DFT results

[RPBE] a single Mo adatom on Al(111) with Ag in a quarter of its top layer (remark: not checked against measurements; the search for paths was incomplete; a lower route may have been missed; a lower site may have been missed; the adatom is metastable, as it's lower once it enters or rearranges the surface; functionals disagree on its spin; the added element's arrangement is assumed): hopping diffusion barrier in the easiest direction = 0.422 eV
[DFT-PBEsol] a single Co adatom on one layer of pseudomorphic Ru on Ir(111) (remark: not checked against measurements; the added element's arrangement is assumed): hopping diffusion barrier in the easiest direction = 0.340 eV
[DFT-PBEsol] Ti adatom on Nb(110) (remark: the same calculation in r2SCAN+rVV10 missed its lab check on barriers; functionals disagree on its spin): hopping diffusion barrier in the easiest direction = 0.193 eV
[DFT-PBEsol] a single Pd adatom on Rh(111) (remark: the same calculation in r2SCAN+rVV10 missed its lab check on barriers): hopping diffusion barrier in the easiest direction = 0.131 eV